Relaxed structures from a DFT study of Zn on Ge's site at the perfect screw dislocation in Ge (Fd-3m)

They can include metastable forms and reference structures, such as a clean host or a free molecule. Learned potentials proposed many of the starting structures, and made any amorphous part.

The defect in the dipole's cell (Ge575Zn), relaxed in r2SCAN:
576
Lattice="21.2816 -19.7002 2.0054 20.7081 19.7002 -2.014 0 0 16.0607" pbc="T T T"
Ge 30.174 10.249 -1.01
Ge 27.84 9.477 -0.786
Ge 13.867 6.905 -0.658
Ge 13.871 9.364 -0.722
Ge 25.519 6.203 -0.593
Ge 16.189 10.205 -0.585
Ge 23.176 10.277 -0.579
Ge 25.487 13.587 -0.615
Ge 18.554 6.136 -0.493
Ge 20.87 6.977 -0.487
Ge 20.857 9.438 -0.531
Ge 16.187 12.667 -0.55
Ge 23.168 12.743 -0.521
Ge 18.502 13.506 -0.476
Ge 18.588 3.677 -0.343
Ge 18.478 15.966 -0.336
Ge 20.783 16.82 -0.316
Ge 20.72 19.277 -0.055
Ge 27.837 -0.283 0.036
Ge 16.443 0.379 -0.03
Ge 23.278 0.422 -0.033
Ge 40.815 0.403 0.002
Ge 14.185 -0.472 0.053
Ge 5.837 0.472 0.086
Ge 30.084 0.546 0.28
Ge 25.761 -3.622 0.446
Ge 14.113 -2.937 0.379
Ge 5.715 2.923 0.378
Ge 36.074 3.623 0.397
Ge 33.76 2.758 0.516
Ge 28.068 -2.74 0.595
Ge 8.046 3.676 0.632
Ge 11.826 -6.295 0.748
Ge 11.834 -3.874 0.669
Ge 8.045 6.157 0.739
Ge 30.461 -6.958 0.882
Ge 31.361 6.974 0.867
Ge 31.364 9.434 0.946
Ge 30.463 -9.428 0.96
Ge 10.36 9.426 1.016
Ge 9.472 -6.988 1.08
Ge 10.36 6.957 1.095
Ge 32.778 -6.16 1.234
Ge 29.012 6.28 1.195
Ge 12.697 10.197 1.239
Ge 32.773 -3.68 1.341
Ge 28.981 3.863 1.263
Ge 26.677 10.283 1.274
Ge 26.674 12.754 1.34
Ge 7.064 -2.776 1.436
Ge 12.751 2.801 1.407
Ge 15.05 6.106 1.398
Ge 24.361 6.995 1.439
Ge 17.361 9.4 1.438
Ge 24.351 9.462 1.411
Ge 15.013 13.485 1.447
Ge 26.741 2.857 1.494
Ge 22.042 6.159 1.526
Ge 17.371 6.939 1.489
Ge 19.679 10.239 1.477
Ge 19.668 12.699 1.525
Ge 21.982 13.541 1.511
Ge 4.75 -3.642 1.559
Ge 35.108 -2.936 1.59
Ge 15.07 3.644 1.551
Ge 10.751 -0.567 1.677
Ge 19.764 2.854 1.699
Ge 22.073 3.696 1.669
Ge 21.951 16.001 1.661
Ge 34.991 -0.487 1.877
Ge 17.536 -0.451 2.04
Ge 24.417 -0.364 2.021
Ge 2.292 0.439 1.988
Ge 12.966 0.371 1.968
Ge 19.838 0.397 1.988
Ge 37.308 0.374 1.984
Zn 26.602 0.454 1.957
Ge 6.974 -0.339 2.116
Ge 20.042 -16.839 2.276
Ge 22.346 -15.983 2.299
Ge 22.239 -3.702 2.319
Ge 17.595 -2.91 2.286
Ge 22.323 -13.522 2.44
Ge 19.951 -7.004 2.449
Ge 15.287 -3.752 2.389
Ge 24.523 -2.812 2.376
Ge 37.258 2.824 2.354
Ge 4.544 3.743 2.391
Ge 17.656 -12.767 2.479
Ge 24.636 -12.68 2.518
Ge 17.646 -10.305 2.533
Ge 19.963 -9.464 2.493
Ge 15.301 -6.21 2.529
Ge 22.262 -6.159 2.465
Ge 15.336 -13.609 2.567
Ge 24.636 -10.216 2.554
Ge 26.959 -6.909 2.635
Ge 10.623 -2.894 2.617
Ge 32.534 3.625 2.65
Ge 12.989 -9.494 2.735
Ge 26.952 -9.371 2.697
Ge 12.989 -7.044 2.742
Ge 29.304 -3.636 2.712
Ge 29.295 -6.113 2.829
Ge 9.2 3.012 2.765
Ge 32.543 6.098 2.795
Ge 30.054 0.557 2.944
Ge 9.101 0.601 3.049
Ge 30.174 10.259 3.011
Ge 33.98 -7.049 3.239
Ge 8.297 -6.133 3.159
Ge 30.179 2.975 3.182
Ge 11.548 6.118 3.173
Ge 8.313 -3.657 3.282
Ge 11.552 3.646 3.318
Ge 27.846 7.003 3.266
Ge 13.863 9.399 3.299
Ge 27.843 9.469 3.259
Ge 31.621 -2.886 3.373
Ge 25.53 6.165 3.433
Ge 13.872 6.933 3.364
Ge 16.189 10.213 3.43
Ge 23.171 10.268 3.433
Ge 25.483 13.573 3.388
Ge 25.568 3.683 3.524
Ge 18.545 6.126 3.52
Ge 20.863 6.967 3.522
Ge 20.853 9.429 3.481
Ge 16.18 12.673 3.465
Ge 23.165 12.732 3.49
Ge 18.496 13.514 3.541
Ge 36.283 -3.756 3.593
Ge 3.545 -2.839 3.627
Ge 16.261 2.817 3.619
Ge 38.59 -2.913 3.694
Ge 23.249 2.868 3.691
Ge 18.574 3.665 3.666
Ge 18.472 15.975 3.683
Ge 20.777 16.823 3.704
Ge 27.898 -0.433 3.806
Ge 38.539 -0.454 3.936
Ge 3.38 -0.393 3.985
Ge 20.978 -0.423 4.043
Ge 16.302 0.37 3.994
Ge 23.255 0.404 3.986
Ge 33.977 0.368 4.015
Ge 40.839 0.401 3.99
Ge 20.698 19.279 3.988
Ge 13.983 -0.488 4.103
Ge 5.637 0.46 4.066
Ge 23.522 -16.806 4.28
Ge 18.863 -16.029 4.32
Ge 18.76 -3.734 4.313
Ge 21.062 -2.88 4.29
Ge 31.757 -0.553 4.296
Ge 18.785 -6.192 4.45
Ge 25.757 -3.628 4.428
Ge 14.11 -2.938 4.394
Ge 5.712 2.925 4.394
Ge 36.065 3.643 4.426
Ge 18.835 -13.567 4.465
Ge 25.809 -13.498 4.528
Ge 21.15 -12.72 4.458
Ge 21.142 -10.257 4.502
Ge 23.461 -9.414 4.548
Ge 16.472 -7.032 4.525
Ge 23.456 -6.95 4.495
Ge 14.163 -12.793 4.623
Ge 16.477 -9.492 4.557
Ge 25.774 -6.099 4.598
Ge 11.777 -3.69 4.646
Ge 28.086 -2.78 4.597
Ge 33.746 2.797 4.562
Ge 28.129 -12.681 4.702
Ge 14.162 -10.336 4.693
Ge 28.13 -10.222 4.719
Ge 11.78 -6.17 4.75
Ge 7.99 3.863 4.687
Ge 8.001 6.284 4.769
Ge 30.466 -6.979 4.903
Ge 31.354 6.941 4.872
Ge 30.459 -9.441 4.973
Ge 10.364 9.434 5.034
Ge 31.354 9.409 4.955
Ge 9.464 -6.972 5.106
Ge 10.355 6.972 5.104
Ge 32.822 -6.293 5.234
Ge 29.039 6.134 5.226
Ge 32.835 -3.873 5.312
Ge 29.04 3.652 5.318
Ge 12.694 10.212 5.285
Ge 26.659 10.305 5.286
Ge 7.073 -2.817 5.418
Ge 15.047 6.091 5.411
Ge 24.351 6.989 5.447
Ge 24.346 9.458 5.422
Ge 26.657 12.764 5.358
Ge 12.761 2.762 5.455
Ge 22.035 6.16 5.537
Ge 17.368 6.933 5.504
Ge 17.361 9.397 5.452
Ge 19.681 10.237 5.49
Ge 19.672 12.7 5.536
Ge 15.016 13.485 5.471
Ge 21.989 13.544 5.523
Ge 4.755 -3.664 5.561
Ge 35.114 -2.939 5.604
Ge 26.713 2.88 5.562
Ge 15.077 3.623 5.572
Ge 9.068 0.553 5.692
Ge 19.754 2.853 5.709
Ge 22.065 3.697 5.672
Ge 21.962 16.007 5.672
Ge 35.193 -0.475 5.929
Ge 26.864 0.423 5.867
Ge 17.517 -0.459 6.014
Ge 6.855 -0.388 5.98
Ge 24.52 -0.384 5.997
Ge 19.794 0.398 5.986
Ge 37.449 0.374 6.009
Ge 12.847 0.325 6.134
Ge 2.289 0.436 6.056
Ge 20.048 -16.844 6.287
Ge 22.353 -15.994 6.311
Ge 22.251 -3.684 6.331
Ge 17.581 -2.914 6.293
Ge 15.277 -3.762 6.409
Ge 24.564 -2.833 6.383
Ge 37.278 2.819 6.359
Ge 4.541 3.743 6.404
Ge 22.328 -13.532 6.453
Ge 17.658 -12.756 6.498
Ge 24.642 -12.689 6.533
Ge 19.969 -9.453 6.511
Ge 19.961 -6.992 6.467
Ge 15.296 -6.221 6.536
Ge 22.277 -6.145 6.479
Ge 15.34 -13.597 6.595
Ge 17.651 -10.295 6.551
Ge 24.634 -10.229 6.569
Ge 26.952 -6.946 6.641
Ge 9.2 2.878 6.633
Ge 12.976 -9.501 6.719
Ge 26.958 -9.412 6.705
Ge 12.975 -7.041 6.707
Ge 29.284 -3.681 6.703
Ge 32.506 3.631 6.699
Ge 29.28 -6.143 6.847
Ge 10.624 -3.021 6.778
Ge 32.523 6.107 6.82
Ge 31.721 -0.618 6.934
Ge 30.171 10.245 7.02
Ge 10.719 -0.611 7.064
Ge 8.277 -6.13 7.184
Ge 31.629 -3.027 7.238
Ge 11.527 6.113 7.181
Ge 27.835 7.018 7.233
Ge 27.837 9.47 7.245
Ge 33.976 -7.031 7.304
Ge 8.274 -3.659 7.33
Ge 11.509 3.638 7.302
Ge 13.87 9.363 7.309
Ge 30.192 2.869 7.356
Ge 25.524 6.177 7.444
Ge 13.865 6.905 7.373
Ge 16.188 10.205 7.445
Ge 23.176 10.275 7.447
Ge 25.487 13.586 7.414
Ge 18.552 6.135 7.537
Ge 20.869 6.974 7.541
Ge 20.858 9.436 7.497
Ge 16.186 12.666 7.481
Ge 23.168 12.742 7.506
Ge 36.282 -3.758 7.606
Ge 3.566 -2.842 7.633
Ge 16.28 2.825 7.645
Ge 25.542 3.713 7.571
Ge 18.501 13.506 7.555
Ge 38.586 -2.911 7.72
Ge 23.229 2.884 7.702
Ge 18.587 3.677 7.685
Ge 18.478 15.965 7.695
Ge 20.784 16.821 7.715
Ge 33.848 0.319 7.876
Ge 38.538 -0.457 8.005
Ge 3.521 -0.392 8.007
Ge 20.979 -0.42 8.015
Ge 27.844 -0.391 8.028
Ge 16.435 0.379 8.008
Ge 23.284 0.425 7.956
Ge 40.818 0.404 8.033
Ge 20.723 19.278 7.975
Ge 14.18 -0.474 8.088
Ge 5.838 0.473 8.116
Ge 23.517 -16.805 8.306
Ge 18.872 -16.022 8.329
Ge 18.756 -3.725 8.323
Ge 21.062 -2.876 8.299
Ge 30.065 0.544 8.304
Ge 14.111 -2.939 8.411
Ge 5.715 2.923 8.408
Ge 36.072 3.622 8.427
Ge 18.842 -13.563 8.477
Ge 21.155 -12.718 8.468
Ge 21.145 -10.259 8.516
Ge 16.465 -7.03 8.541
Ge 23.455 -6.955 8.51
Ge 18.78 -6.186 8.463
Ge 25.755 -3.656 8.451
Ge 33.757 2.756 8.547
Ge 25.811 -13.498 8.553
Ge 14.147 -12.779 8.643
Ge 16.472 -9.491 8.573
Ge 23.461 -9.415 8.56
Ge 25.775 -6.119 8.608
Ge 28.077 -2.815 8.602
Ge 14.145 -10.31 8.706
Ge 11.832 -3.877 8.701
Ge 8.046 3.676 8.664
Ge 28.123 -12.66 8.769
Ge 28.127 -10.206 8.765
Ge 11.823 -6.298 8.778
Ge 8.045 6.157 8.77
Ge 30.466 -6.974 8.919
Ge 31.35 6.964 8.9
Ge 30.465 -9.439 8.995
Ge 31.357 9.427 8.976
Ge 9.47 -6.992 9.111
Ge 10.36 6.956 9.129
Ge 10.36 9.424 9.052
Ge 28.996 6.27 9.23
Ge 32.781 -6.168 9.265
Ge 28.989 3.848 9.307
Ge 12.697 10.196 9.272
Ge 26.676 10.284 9.304
Ge 32.781 -3.689 9.368
Ge 12.75 2.801 9.437
Ge 15.049 6.107 9.428
Ge 24.35 9.464 9.437
Ge 26.673 12.753 9.37
Ge 7.064 -2.775 9.466
Ge 17.37 6.941 9.519
Ge 24.359 7.001 9.464
Ge 17.361 9.4 9.468
Ge 19.68 10.239 9.506
Ge 15.014 13.484 9.478
Ge 21.982 13.542 9.539
Ge 4.75 -3.643 9.589
Ge 35.112 -2.937 9.621
Ge 26.706 2.914 9.592
Ge 15.069 3.645 9.582
Ge 22.042 6.162 9.555
Ge 19.669 12.699 9.554
Ge 10.748 -0.568 9.708
Ge 19.761 2.855 9.729
Ge 22.069 3.701 9.7
Ge 21.952 16.002 9.69
Ge 34.99 -0.487 9.905
Ge 26.635 0.452 9.944
Ge 24.375 -0.393 10.033
Ge 2.295 0.44 10.018
Ge 12.96 0.373 10
Ge 19.841 0.401 10.021
Ge 37.308 0.374 10.013
Ge 17.538 -0.452 10.072
Ge 6.973 -0.339 10.146
Ge 20.042 -16.84 10.306
Ge 22.347 -15.983 10.329
Ge 22.24 -3.692 10.345
Ge 17.595 -2.91 10.318
Ge 15.286 -3.754 10.42
Ge 24.547 -2.839 10.392
Ge 37.26 2.823 10.383
Ge 4.544 3.744 10.421
Ge 22.323 -13.523 10.47
Ge 17.656 -12.765 10.509
Ge 24.637 -12.68 10.548
Ge 19.966 -9.458 10.522
Ge 19.957 -6.997 10.479
Ge 22.271 -6.151 10.492
Ge 15.336 -13.609 10.598
Ge 17.649 -10.303 10.564
Ge 24.636 -10.218 10.585
Ge 15.3 -6.213 10.559
Ge 10.622 -2.894 10.647
Ge 26.952 -9.372 10.727
Ge 26.958 -6.912 10.665
Ge 29.31 -3.642 10.738
Ge 32.548 3.637 10.682
Ge 12.984 -9.499 10.765
Ge 12.987 -7.048 10.772
Ge 9.201 3.011 10.796
Ge 32.546 6.107 10.827
Ge 29.296 -6.117 10.86
Ge 30.106 0.591 10.946
Ge 30.175 10.262 11.041
Ge 9.1 0.601 11.081
Ge 8.297 -6.133 11.189
Ge 30.197 3.002 11.234
Ge 11.549 6.118 11.205
Ge 33.981 -7.051 11.271
Ge 8.313 -3.657 11.312
Ge 11.552 3.646 11.35
Ge 27.846 7.013 11.303
Ge 13.865 9.4 11.331
Ge 27.844 9.474 11.29
Ge 31.626 -2.89 11.394
Ge 13.873 6.934 11.396
Ge 25.483 13.575 11.417
Ge 18.545 6.129 11.549
Ge 25.522 6.198 11.47
Ge 20.854 9.432 11.51
Ge 16.191 10.214 11.462
Ge 23.171 10.275 11.46
Ge 16.181 12.673 11.497
Ge 23.164 12.736 11.518
Ge 36.283 -3.758 11.625
Ge 16.261 2.818 11.648
Ge 25.544 3.741 11.597
Ge 20.862 6.971 11.553
Ge 18.497 13.514 11.571
Ge 38.59 -2.913 11.725
Ge 3.546 -2.838 11.657
Ge 23.239 2.892 11.731
Ge 18.574 3.668 11.697
Ge 18.472 15.975 11.713
Ge 20.777 16.824 11.734
Ge 27.976 -0.329 11.888
Ge 38.541 -0.453 11.964
Ge 3.38 -0.393 12.016
Ge 16.299 0.371 12.021
Ge 23.295 0.438 12.039
Ge 33.974 0.372 12.04
Ge 40.841 0.402 12.019
Ge 20.697 19.28 12.019
Ge 13.981 -0.489 12.131
Ge 21.008 -0.415 12.061
Ge 5.636 0.46 12.097
Ge 23.523 -16.806 12.31
Ge 18.864 -16.028 12.348
Ge 18.768 -3.727 12.342
Ge 21.075 -2.872 12.323
Ge 31.759 -0.565 12.329
Ge 14.11 -2.938 12.424
Ge 5.713 2.926 12.425
Ge 18.836 -13.566 12.495
Ge 21.152 -12.718 12.487
Ge 21.144 -10.254 12.533
Ge 23.458 -6.944 12.527
Ge 18.791 -6.186 12.48
Ge 25.747 -3.624 12.472
Ge 36.071 3.645 12.455
Ge 25.81 -13.497 12.559
Ge 16.48 -9.488 12.587
Ge 23.462 -9.409 12.577
Ge 16.477 -7.027 12.554
Ge 25.777 -6.095 12.628
Ge 28.064 -2.761 12.589
Ge 33.754 2.802 12.595
Ge 14.166 -12.788 12.654
Ge 28.129 -12.678 12.734
Ge 14.165 -10.332 12.723
Ge 11.777 -3.689 12.676
Ge 7.991 3.864 12.718
Ge 28.13 -10.218 12.752
Ge 11.78 -6.169 12.779
Ge 8.002 6.285 12.8
Ge 30.464 -6.97 12.938
Ge 31.358 6.948 12.904
Ge 30.457 -9.435 13.007
Ge 31.357 9.415 12.985
Ge 9.465 -6.971 13.136
Ge 10.356 6.974 13.136
Ge 10.364 9.437 13.064
Ge 32.821 -6.291 13.266
Ge 32.828 -3.871 13.346
Ge 29.044 6.143 13.259
Ge 12.694 10.215 13.316
Ge 26.66 10.311 13.317
Ge 7.073 -2.817 13.448
Ge 29.046 3.662 13.369
Ge 15.049 6.091 13.441
Ge 26.658 12.768 13.389
Ge 12.762 2.761 13.485
Ge 17.37 6.934 13.536
Ge 24.345 7.015 13.48
Ge 17.363 9.397 13.483
Ge 24.342 9.474 13.453
Ge 19.682 10.238 13.52
Ge 15.015 13.486 13.502
Ge 4.756 -3.663 13.591
Ge 35.11 -2.937 13.634
Ge 26.706 2.922 13.609
Ge 15.079 3.623 13.602
Ge 22.033 6.167 13.569
Ge 19.673 12.7 13.566
Ge 21.99 13.544 13.553
Ge 9.068 0.553 13.722
Ge 19.753 2.858 13.739
Ge 22.062 3.707 13.717
Ge 21.962 16.007 13.702
Ge 26.861 0.477 13.934
Ge 17.526 -0.456 14.031
Ge 35.195 -0.474 13.954
Ge 6.854 -0.388 14.011
Ge 19.806 0.402 14.004
Ge 37.451 0.377 14.034
Ge 24.526 -0.365 14.059
Ge 2.288 0.436 14.086
Ge 12.848 0.326 14.163
Ge 20.05 -16.843 14.317
Ge 22.354 -15.992 14.34
Ge 17.586 -2.91 14.322
Ge 15.281 -3.759 14.437
Ge 22.258 -3.674 14.368
Ge 24.57 -2.816 14.431
Ge 37.281 2.821 14.39
Ge 4.541 3.744 14.434
Ge 22.33 -13.53 14.483
Ge 17.661 -12.754 14.528
Ge 19.972 -9.448 14.541
Ge 19.965 -6.987 14.499
Ge 22.281 -6.138 14.512
Ge 15.343 -13.594 14.625
Ge 24.643 -12.685 14.563
Ge 17.654 -10.292 14.581
Ge 24.636 -10.223 14.6
Ge 15.299 -6.218 14.566
Ge 12.979 -9.497 14.749
Ge 26.959 -9.402 14.737
Ge 12.978 -7.037 14.736
Ge 26.952 -6.931 14.677
Ge 29.257 -3.623 14.739
Ge 9.2 2.879 14.664
Ge 32.515 3.64 14.727
Ge 10.625 -3.021 14.808
Ge 29.271 -6.107 14.872
Ge 32.532 6.114 14.85
Ge 31.734 -0.605 14.968
Ge 10.72 -0.611 15.094
Ge 8.278 -6.128 15.213
Ge 11.528 6.112 15.211
Ge 33.975 -7.027 15.337
Ge 31.62 -3.012 15.268
Ge 11.511 3.638 15.331
Ge 27.838 7.024 15.266
Ge 8.275 -3.658 15.36
Ge 30.214 2.874 15.398
Ge 36.279 -3.756 15.637
Ge 25.545 3.75 15.625
Ge 38.584 -2.911 15.749
Ge 3.566 -2.842 15.663
Ge 16.281 2.826 15.675
Ge 23.238 2.882 15.734
Ge 33.861 0.324 15.904
Ge 38.535 -0.456 16.034
Ge 3.52 -0.392 16.038
Ge 20.976 -0.414 16.037
Ge 23.517 -16.803 16.336
Ge 21.066 -2.87 16.337
Ge 18.875 -16.02 16.359
Ge 18.76 -3.721 16.353
Ge 18.844 -13.561 16.508
Ge 21.157 -12.716 16.498
Ge 21.148 -10.255 16.547
Ge 23.459 -6.944 16.545
Ge 18.782 -6.183 16.494
Ge 25.811 -13.496 16.583
Ge 16.475 -9.488 16.604
Ge 23.464 -9.409 16.591
Ge 16.467 -7.026 16.571
Ge 25.777 -6.096 16.645
Ge 14.153 -12.773 16.672
Ge 14.149 -10.305 16.736
Ge 28.123 -12.658 16.799
Ge 28.127 -10.201 16.795
